C4 Ge1 Si4 Sn1 [R3m] by DFT (PBE) => enthalpy of formation 0.29 eV atom⁻¹
Al1 As8 B7 [Imm2] by LAK (remark: doubtful: it includes the strain energy of another functional's geometry) => enthalpy of formation 0.42 eV atom⁻¹
Co1 In1 Nb2 S2 [Pm] by DFT (PBEsol) => enthalpy of formation -0.57 eV atom⁻¹
Hf3 O8 Zr1 [P1] by DFT (PBEsol) (remark: doubtful: it includes the strain energy of another functional's geometry) => enthalpy of formation -3.54 eV atom⁻¹
SnC3O8 [P3m1] by revPBE+D3(BJ) (remark: doubtful: it includes the strain energy of another functional's geometry) => enthalpy of formation -0.52 eV atom⁻¹
As3 Ga4 P5 Sb4 [Cm] by PET-OMat-S (machine-learned potential) => enthalpy of formation 0.01 eV atom⁻¹
N4 Nb3 Ta1 [Pmm2] by MACE-MPA-0 (machine-learned potential) => enthalpy of formation -0.99 eV atom⁻¹
K1 Li1 O6 Ta2 [Cmmm] by TPSS (remark: doubtful: it includes the strain energy of another functional's geometry) => enthalpy of formation -2.61 eV atom⁻¹